First-principles data

| compound | space group | system | theory | result |
|---|---|---|---|---|
| Bi4CdTe7 | P-3m1 | - | HSE06+D3 | calculated energy band gap 0.6 eV |
| YHf3N4 | Cmmm | - | r²SCAN | B_0 252 GPa |
| FeCo4Al | #12 | (101)-oriented surface | r²SCAN | surface energy per unit area 2.4 J m-2 |
| In4SbSe3 | #139 | - | r²SCAN+rVV10, for its lowest face | γ_s 0.43 J m-2; electron work function 4.32 eV |
| Zn16Se15Cl | #8 | - | r²SCANh | calculated energy band gap 0.0 eV |
| ZrGe2 | #63 | - | r²SCAN+rVV10 | G 82 GPa; modulus of elasticity in tension 201 GPa |
| MgBe2N2 | #164 | - | r²SCAN+rVV10 | B_0 200 GPa |
| MnP-type IrSi | Pnma | dilute Cu solute | r²SCAN | solution enthalpy ΔH_sol of copper 0.00 eV; copper solution energy E_sol at saturation 0.00 eV; change in crystal volume on incorporating a single copper impurity -0.9 Å³; binding energy between a vacancy and a solute Cu atom -0.35 eV |
| Cu3Au-type TaIr3 | - | (110)-oriented surface | r²SCAN | surface energy per unit area 3.4 J m-2 |
| Sc31TiAg32 | #229 | - | r²SCAN | formation energy per atom -0.3 eV per atom |
| KPrCdTe3 | Cmcm | - | r²SCAN+rVV10 | formation energy per atom -1.3 eV per atom |
| MnCo2Ga4 | P4/mmm | - | r²SCAN | E_FM − E_min (minimum over collinear and non-collinear orders) 2 meV per magnetic atom |